With r2SCAN, we obtain for the (11-20) surface of TiPtGa [P63/mmc] (4.4 Å film) a surface energy of 1.7 J/m².
With r2SCAN, we obtain for the (10-10) surface plane of In<sub>2</sub>Mg<sub>7</sub> [P-31m] (film 9.5 angstroms in thickness) a surface energy of 0.7 J/m².